First-principles data

(110)-oriented Ca₂ZnN₂ surface (I4/mmm); DFT (r2SCAN); surface energy: 0.69 J/m²
BaMg₂Sb₂ (P3̄m1); an optimally tuned hybrid with spin-orbit coupling; calculated bandgap: 1.37 eV
(011̄2)-oriented NiCN₂ surface (R3̄m); the study of adsorption in HSE06+D4 (starting from r2SCAN+rVV10's structures); energy of adsorption of CO from the D4-corrected HSE06 hybrid functional: -0.46 eV
ScTaO4 (C2/m); hybrid DFT (HSE06); calculated minimum direct energy gap: 5.70 eV
(110)-oriented Zr₂TcCo surface (Fm3̄m), slab: large; RPBE; carbon adsorption energy calculated with the RPBE functional: 0.83 eV; oxygen adsorption energy calculated with the RPBE functional: -2.07 eV; RPBE adsorption energy of C relative to that of O: 2.898 eV
Nd₂ZnSi₃ (Imm2); DFT (r2SCAN); atomic volume: 20.6 Å^3/atom
MgCd₃Te₄ (P4̄3m), substitutional Sb impurity at the Te site; the study of a defect (r2SCAN+rVV10, against HSE06's band edges, with one trapped carrier's self-interaction removed); formation energy of the defect with the Fermi level at mid-gap, under growth conditions that favour it: 0.76 eV
Ba₈ScCr₇F₄₀ (P1); r2SCAN+U (remark: the magnetic order is undecided); magnetic moment per atom: 0.05 μB/atom